First-principles data

* chlorine on Co sites in the B20 CoSi(001) / N-terminated TiN(111) coincidence interface, on the most loosely packed Co site, 1.15 nm²/solute, 6:15 matched surface cells, rotated 0°, TiN strained by 1.5%/-2.4%: r²SCAN (remark: not checked against measurements; an idealized interface, with no sites tried inside the TiN; may not be fully relaxed; the host has moments that may be an artifact; the interface was relaxed in a higher electronic state) segregation energy from substitutional solution in the CoSi bulk (negative when the solute is bound) -4.14 eV
* Co replacing Si at the commensurate interface of B20 CoSi(001) with O-terminated α-quartz SiO2(0001), antisite substitution for Si at a distance of 1.7 Å from the interface plane, one antisite per 1.54 nm², 8:7 surface-cell coincidence, 0° rotation, strain on SiO2 2.9% and 1.8%: r²SCAN (remark: not checked against measurements; an idealized interface, with no sites tried inside the SiO2; the partner has distorted; the host has moments that may be an artifact; the interface was relaxed in a higher electronic state) segregation energy from substitutional solution in the CoSi bulk (negative when the solute is bound) -0.93 eV